Calculated properties

Crystal & System & Method & Remark & Result \\
\hline
one Ru atom on free-standing pristine monolayer 1H-MoS2, at 6% biaxial tension & where it lands, in a periodic sheet of 81 atoms & HSE06+rVV10 on r²SCAN+rVV10 geometries & - & highest filled level relative to the vacuum (on the atom's side) -5.52 eV; lowest empty level relative to the vacuum (on the atom's side) -4.97 eV \\
wurtzite-phase GaN(0001) layer between two tungsten (110) contacts held at the same potential & 8 cation planes thick, bcc W strained to fit the film, single domain & RPBE on r²SCAN+rVV10 geometries & not checked against measurements; an interface reacted; a band edge is near the Fermi level in r2SCAN+rVV10, so carriers may spill into the film & out-of-plane electric field in the film (negative if it opposes the polarization) 5.5 MV/cm \\
orthorhombic Pca2₁ Hf0.5Zr0.5O2 & (111) film at -3% biaxial strain, one quasi-random Hf16Zr16O64 cell, single domain, axis 1 the long one and 3 along the polarization as counted from fluorite & DFT (LDA) & not checked against measurements & piezoelectric constant d33,f of a clamped film (along its normal) -3.50 pm/V \\
gaseous SiCl(OMe)3⁻ & doublet, anion of: chlorotrimethoxysilane & ωB97X-D3(BJ) & the ion is at best metastable & lowest Hirshfeld spin population on one methoxo ligand 0.04; highest Hirshfeld spin population on one methoxo ligand 0.10 \\
SiCl3I(ads) → SiCl2I(ads) + Cl(ads) on Si-terminated CoSi2(111) & - & rev-vdW-DF2 & not checked against measurements & reaction energy (each species adsorbed separately) -0.92 eV \\
atomic carbon adsorbed on rhodium (111) with CO preadsorbed at 4.0 per nm² & 1.01 nm² cell & RPBE//rev-vdW-DF2 & the same calculation in rev-vdW-DF2 missed its lab check on clean surfaces & formation energy (against CH4(g) and H2(g)) 1.97 eV; change in adsorption energy from the clean surface (positive if weaker) 0.21 eV \\
diffusion of the As interstitial or interstitialcy in bulk diamond-cubic Si & charge 0 & DD-PBE0 & not checked against measurements & migration barrier 0.21 eV \\
cyclo[CH(CH2CH3)CH2CH2CH2CH2] adsorbed on Ru(0001) & - & detailed balance with unit sticking on optB88-vdW//rev-vdW-DF2 & the same calculation in rev-vdW-DF2 missed its lab check on binding energies & log10 of the desorption rate constant in s⁻¹ (200 °C) 6.6; log10 of the desorption rate constant in s⁻¹ (300 °C) 8.4; log10 of the desorption rate constant in s⁻¹ (400 °C) 9.6 \\
low-density amorphous InGaZnO4 (5.24 g/cm³) & Zn atom (bonded to 4 O; 3.28 Å from the defect) at interstitial H (charge -1; as a hydroxyl; nearest metals Zn at 2.7 Å, In at 2.7 Å, Ga at 3.0 Å, Ga at 3.1 Å and In at 3.2 Å) & DFT-r2SCAN & such values missed their lab check; a learned potential made the glass; metals trap two of the electrons, and in HSE06 such forms are almost never as stable as charge +1; includes a lasting rearrangement of the glass & quadrupole coupling C_Q of ⁶⁷Zn 34.8 MHz; field-gradient asymmetry η 0.32 \\
the reaction SiI2* → SiI* + I* on Si-terminated NbSi2(10-12) & - & harmonic transition-state theory on rev-vdW-DF2 & this method missed its lab check on barriers; a pose with a barely broken bond is lower & log10 of the backward rate constant in s⁻¹ (300 °C, per site at unit coverages) 3.9 \\
bare C54-phase TiSi2(001) & reaction Si-[C3H9Si]* + Hf(NMe2)4 → Si-Hf(NMe2)3* + [C3H9Si]NMe2* (Hf(NMe2)4 = tetrakis(dimethylamido)hafnium) at a full inhibitor layer of (dimethylamino)trimethylsilane (bound by SiMe3(NMe2) → SiC3H9* + C2H6N*; 1.3 per nm²), 1.57 nm² cell, gas at 10 Pa & transition-state theory on r²SCAN+rVV10 & not checked against measurements; other bonds change too; the slab has a lower form; with estimated vibrations & log10 of the net rate per site in s⁻¹, ignoring competing reactions (150 °C) -22.3; log10 of the net rate per site in s⁻¹, ignoring competing reactions (250 °C) -19.4; log10 of the net rate per site in s⁻¹, ignoring competing reactions (350 °C) -17.4 \\
amorphous 3:1:2 indium-gallium-zinc oxide & O atom (bonded to 1 In, 2 Ga and 1 Zn; 3.12 Å from the defect) at an O vacancy holding two H (charge +2; as one H on metal and a hydroxyl; the missing O was bonded to 2 In and 1 Ga; nearest metals In at 2.1 Å, In at 2.4 Å, Ga at 2.4 Å, Ga at 3.2 Å and Zn at 3.5 Å) & DFT-r2SCAN & such values missed their lab check; a learned potential made the glass & quadrupole coupling C_Q of ¹⁷O -2.77 MHz; field-gradient asymmetry η 0.76 \\
H/Ge(100), coverage 7.8 H nm⁻², adsorbed on the clean p(2×2) buckled-dimer reconstruction & 1.28 nm² cell & r²SCAN+rVV10 & a rebuilt layer, which a real surface needn't reach & mean Bader charge before the modification (surface Ge bonded to 1 H of the added atoms) 0.07 e; mean Bader charge after the modification (surface Ge bonded to 1 H of the added atoms) 0.31 e; mean length of the intact back bonds to Ge before the modification (surface Ge bonded to 1 H of the added atoms) 2.500 Å; mean length of the intact back bonds to Ge after the modification (surface Ge bonded to 1 H of the added atoms) 2.467 Å \\
a-GaZnO (Ga:Zn = 1:5) & Zn atom (neighbours O at 1.98, 2.03, 2.06 and 2.08 Å; H at 1.80 Å; nearest metal Zn at 2.86 Å; 1.8 Å from the defect) at interstitial H (charge 0; as H on metal; nearest metals Zn at 1.7 Å, Zn at 1.8 Å, Zn at 3.0 Å, Zn at 3.2 Å and Zn at 3.3 Å) & DFT-r2SCAN & a learned potential made the glass; this form is never the stable one in HSE06 & net s spin on the atom (in its PAW sphere) -0.008 electrons; net p spin on the atom (in its PAW sphere) -0.001 electrons; net d spin on the atom (in its PAW sphere) 0.057 electrons \\
H3PO2(aq) & singlet, protonated at O; ligand, in any protonation state: hypophosphite & B3LYP-D4/C-PCM with 12 explicit outer waters & - & mean number of hydrogen bonds donated to the outer waters 1; mean number of hydrogen bonds accepted from the outer waters 4 \\
polar orthorhombic (Pca21) Hf0.5Zr0.5O2 with Y on 12.5% of the cation sites and compensating vacancies on 3.12% of the O sites & (001) film at +2% biaxial strain, one quasi-random Hf14Zr14Y4O62 cell & DFT (LDA) & not checked against measurements & mean static permittivity (at fixed strain) 25.6; static permittivity normal to the film (at fixed strain) 28.2; mean optical permittivity 5.13; static permittivity along the long axis a (at fixed strain) 21.6; static permittivity along b (at fixed strain) 26.9; static permittivity along the polar axis c (at fixed strain) 28.2 \\